Computed values

Compound & Symmetry & Functional & Percentage fall in electron velocity from its maximum on doubling the field [%] & Peak drift velocity vp of electrons [10⁷ cm/s] & Field E at which electron vd reaches 90% of v_max [kV/cm] & Electron mobility parallel to the electric field (Monte Carlo) [cm2/V·s] & Electric field at peak electron drift velocity [kV/cm] & Average electron energy at 100 kV/cm [eV] \\
\hline
AgZnGaSe3 & Cm & ensemble Monte Carlo (on r2SCAN's valleys corrected by HSE06) & 27 & 1.88 & 14 & 1500 & 19 & 1.009 \\